First-principles data

Crystal; Symmetry; Case; Functional; Remark; Result
triclinic C14H14Cl2N2OCd; P-1; -; HSE06+D3; -; calculated energy band gap 2.9 eV
orthorhombic CaLaAgS2Se; Cmcm; -; HSE06; -; calculated E_g (direct) 2.609 eV
trigonal Ta3TiC2Ge2; P3m1; -; PET-MAD-S 1.6 (machine-learned potential); -; lowest Γ-point phonon frequency excluding acoustic modes (imaginary reported as negative) 74.14 cm⁻¹
cubic Pt7Ir; Fm-3m; -; HSEsol; -; calculated energy band gap 0.0 eV
Fe3Mn2; I4/mmm; -; PBEsol+DMFT; -; "maximum dynamically screened moment of a d shell in the paramagnetic state 1.590 μ_B; highest instantaneous on-site magnetic moment of the d electrons 2.343 μ_B"
orthorhombic Fe3Ni; Immm; -; PBEsol+DMFT; -; "maximum dynamically screened moment of a d shell in the paramagnetic state 1.959 μ_B; highest instantaneous on-site magnetic moment of the d electrons 2.434 μ_B"
Ta3B4; Immm; -; RPA@r2SCAN; -; formation energy per atom -0.8 eV/atom
orthorhombic La2Ti2HfZrPt4; C222; on the lattice of La2Sc2HfZrPt4; AM05; -; density of states within about 0.2 eV of the Fermi energy 0.808 states/eV per atom
RuCo; Pmma; on the lattice of RuIr; LAK; -; "density of states within about 0.2 eV of the Fermi energy 1.096 states/eV per atom; average band velocity magnitude at E_F 2.845 10⁵ m/s; spin polarization around the Fermi energy -22.39 %; largest atomic spin magnetic moment 2.203 μ_B"
TlIrCrO6; P312; -; PBEsol; doubtful; net magnetization 0.0 μB per atom
orthorhombic SeOH2; Pca21; at 6 GPa; HSE06+D3; doubtful; hole eff. mass (directional harmonic avg.) 1.208 mₑ
cubic LaPd3B; Pm-3m; -; PET-OMat-S (machine-learned potential); doubtful: the cell is unstable against strain in DFT; "elastic stiffness constant C11 187.1 GPa; elastic stiffness constant C12 92.02 GPa; elastic stiffness constant C44 -7.51 GPa"